Compound & Symmetry & System & Method & Remark & Result \\
\hline
Pb$_{2}$SiGeO$_{6}$ & Fm$\bar{3}$m & - & HSE & - & electron effective mass 0.25 m_0 \\
SrNi$_{4}$Ga$_{2}$ & I4/mcm & (101) facet, 7.9 Å slab & GGA-PBEsol & - & surface energy γ 1.4 J/m^2 \\
Sr$_{2}$Pt$_{4}$Ga$_{3}$Si & C222 & - & r²SCAN & - & c-axis lattice parameter 9.996 Å \\
Ag$_{3}$Zn$_{2}$F$_{8}$ & C2/m & (010) facet, 9.6 Å slab & GGA-PBEsol & - & workfunction 6.7 eV \\
MgHgZn2Te4 & R3m & In substituting for Zn (site 2 of 2), 1 in 8 & PBEsol+D3 & doubtful & theoretical largest gap near E$_{F}$ 0.405 eV \\
D03 Fe$_{3}$Al & - & Be atom occupying a Fe lattice site (next to 4 Al and 4 Fe), 1/24 substitution & GGA-PBEsol & - & density of states within about 0.4 eV of the Fermi energy 0.949 states/eV per atom; degree of spin polarisation around E$_{F}$ -19.54 %; total spin magnetic moment of the cell 43.31 μ_B; largest single-site spin moment (m$_{max}$) 2.353 μ_B \\
MgPdF$_{6}$ & R$\bar{3}$ & (10$\bar{1}$0) facet, 7.2 Å slab & GGA-PBEsol & - & workfunction 8.6 eV \\
Ca$_{2}$Cu$_{4}$SiGe & P$\bar{3}$m1 & Zn atom occupying a Cu lattice site (next to 3 Cu and 3 Si), 1/16 substitution & r²SCAN+SOC & doubtful: it includes the strain energy of another functional's geometry & energy of substitution 0.1 eV \\